* Ce2NiPuS5 in Cmc21: r²SCAN sizes of spin moments (with spin-orbit coupling, Ce) 0.94 μB, sizes of spin moments (with spin-orbit coupling, Ni) 0.70 μB, sizes of spin moments (with spin-orbit coupling, Pu) 4.35 μB, net spin moment (with spin-orbit coupling) 5.83 μB per formula unit
* Hf2Fe3Ge in P63/mmc: r²SCAN sizes of spin moments (with spin-orbit coupling, Hf) 0.49 μB, sizes of spin moments (with spin-orbit coupling, Fe) 2.19 μB, net spin moment (with spin-orbit coupling) 4.61 μB per formula unit